Computed values

Within r2SCAN meta-GGA, the screw-oriented perfect dislocation in cadmium(II) telluride (F-43m) (Burgers vector 1/2⟨110⟩, line along ⟨110⟩, core structure: shuffle set, in the middle of a six-membered ring, dipole array with cores 23 Å apart) (remark: not checked against measurements) is found to have a shortest Cd-Te bond length at the dislocation core of 2.80 Å and a max. Cd-Te bond length (dislocation core) of 3.01 Å.